The (100) surface of SmPt2Si2 [P4/nmm] was studied in DFT-r2SCAN, where its surface energy γ equals 1.38 J/m². Within DFT-r2SCAN, the (101) surface of TmPt2Si2 [I4/mmm] is found to have a surface energy γ of 1.41 J/m². half-Heusler PtScSb(210) surface was studied in r²SCAN+rVV10, where its surface energy γ equals 1.69 J/m². Within DFT-r2SCAN, Pt$_4$Si(112) surface [P4/nmm, No. 129] is found to have a surface energy γ of 1.72 J/m². The (110) surface of LiCdSb [F-43m] was studied in r²SCAN+rVV10, where its surface energy γ equals 0.55 J/m². half-Heusler RhZrSb(331) surface was studied in r²SCAN+rVV10 (remark: may be polar), where its surface energy γ equals 2.12 J/m².